Simulation summary

r2SCAN run on α-WC finished: shear modulus G = 297 GPa, modulus of elasticity = 715 GPa; vs measured: shear modulus 270 GPa (ceramic, typical value), Young's modulus 696.27 GPa (293 K)
r2SCAN run on ZnIr7 (No. 225) finished: shear modulus G = 179 GPa, modulus of elasticity = 456 GPa